Formula  Space group  System  Functional  Remark  Result
CdBe7S5Se3  No. 156  -  vdW-DF2  -  onset of the high-absorption region (α ≥ 10/μm) 4.378 eV; R at 589 nm 19.15 %; 589 nm refractive index 2.555; absorption index k at 589 nm 0.051; 193 nm refractive index 3.555; absorption index k at 193 nm 2.127
h-boron nitride  No. 194  [1-100] axis strained uniaxially by -3.6%  rSCAN  -  orientationally averaged effective hole mass (harmonic average) 1.652 mₑ
WNbPt2  No. 65  at the lattice parameters of WMoPt2  r²SCAN  -  D(E) averaged from about 0.2 eV below to about 0.2 eV above EF 0.684 states/eV per atom; average Fermi velocity 4.615 10⁵ m/s; Voigt–Reuss–Hill shear modulus 151.7 GPa; VRH Young's modulus 393.7 GPa; ν_VRH 0.298; vL (polycrystal) 5.388 km s⁻¹
Ba4SnF10  No. 87  -  PBEsol  -  formation enthalpy -3.58 eV/atom
ordered Na0.5Li0.5VSe1.5S0.5  No. 12  -  GW (G₀W₀@HSE06)  -  calculated minimum direct band gap 1.163 eV
AgGe2Te3  No. 15  -  MACE-MPA-0 (machine-learned potential)  -  Voigt–Reuss–Hill shear modulus 20.88 GPa; VRH Young's modulus 54.21 GPa; maximum phonon frequency at Γ (simulation cell) 147.6 cm-1; total energy with respect to the Immm-ordered phase -0.558 meV per atom; ν_VRH 0.298; vL (polycrystal) 3.302 km s⁻¹
Hf8Ru3Au  No. 123  -  MS0  -  D(E) averaged from about 0.4 eV below to about 0.4 eV above EF 0.778 states/eV per atom
Ba5AuZn4  No. 123  -  WC  -  D(E) averaged from about 0.2 eV below to about 0.2 eV above EF 0.741 states/eV per atom
Mo2NbSnS8  Amm2  -1.6% uniaxial strain along [001]  HSE06+D3(BJ)  -  D(E) averaged from about 0.4 eV below to about 0.4 eV above EF 0.241 states/eV per atom; E(ε) − E(0) 1.948 meV per atom; uniaxial stress σ (positive in tension) -2.223 GPa
C22H2F10O2Se3  No. 2  -  rVV10  -  D_calc 2.355 g/cm^3; average nearest-neighbour interatomic distance 1.364 Å; unit cell dimension a 6.393 Å; b-axis length 8.980 Å; c 18.55 Å; average distance from the Se site to its 2 nearest neighbors 1.906 Å
C9H7N3OSe  P-1  -  PBEsol+D3  doubtful  electron effective mass m* 4.82 mₑ
Ra2SrAl2As4  C2/m  -  sX-LDA  -  calculated minimum direct band gap 0.512 eV